First-principles data

## InGaTe5 in I-4
PET-MAD-S 1.6 (machine-learned potential) results
B0: 17 GPa

## MgHg3S3O in P3m1
GGA-PBEsol results
B0: 64 GPa

## GaBNSb in P3m1
PET-MAD-S 1.6 (machine-learned potential) results
B0: 99 GPa

## Hf3ZnCo2Ga3 in P-6
PET-OMat-S (machine-learned potential) results
B0: 135 GPa